Computed values

## monoclinic alumina(100)/hexagonal tungsten carbide (10-10) interface
r2SCAN+rVV10 results
remark: this method missed its lab check
static relative permittivity of the film normal to the interface: 8.11